Calculated properties

formula & system & theory & remark & result \\
\hline
a free-standing (100) film of 6 cation layers cut from antipolar orthorhombic (Pbca) Hf0.5Zr0.5O2 & indexed on a 10.0 × 5.2 × 5.1 Å cell, Hf and Zr in alternate planes, with 1 × (O replaced by NH) on each face per 27 Å² cell & r2SCAN+rVV10 & not checked against measurements; sensitive to the arrangement of H; the k-mesh can miss a band edge & bulk-referenced electron affinity (average of the two surfaces) 2.52 eV \\
substrate-free ZrO2 film with a thickness of 8 cation layers, cut parallel to the (110) plane of the polar Pca21 crystal & polar axis along [001], (2×1) surface cell, no adsorbates & one-shot HSE06 on r2SCAN+rVV10 orbitals and geometries & not checked against measurements; the k-mesh can miss a band edge & bulk-referenced electron affinity (average of the two surfaces) 1.24 eV \\
unsupported (100) nanosheet comprising 6 cationic layers of m-HfO2 (P21/c) & with 1 × (3 O → 2 N) substitution on each surface per 27 Å² cell & HSE06 on r2SCAN+rVV10 geometries & not checked against measurements; the k-mesh can miss a band edge & bulk-based electron affinity of the surface with the higher vacuum level 1.03 eV; electron affinity χ of the lower-E_vac face, referenced to the bulk conduction band minimum 0.91 eV \\